r2SCAN run on NbMnZn2O6 (space group P1, No. 1) finished: bulk elastic modulus = 169 GPa
HSE06 run on SmNaTe2 (space group R-3m, No. 166), (11-20) face, thickness t = 4.5 Å finished: valence band maximum below the vacuum level = 5.50 eV